First-principles data

α-cristobalite SiO₂(101) at a hydroxyl coverage of 4.9 nm⁻² (one OH per silanol Si), reaction O-H* + SiMe2(OMe)2 → O-SiMe2(OMe)* + MeOH (first ligand exchange), calculated in a cell of 1.63 square nanometers by r²SCAN+rVV10 (remark: not checked against measurements) -> reactant adsorption energy (negative if bound) -0.97 eV, reaction energy after byproduct desorption, relative to the separated reactants -0.50 eV, reaction energy from separated reactants to separated products at the most favorable site found -0.65 eV, relative energy of the adsorbed product state before desorption (separated reactants = 0) -1.16 eV, gaseous product desorption energy 0.66 eV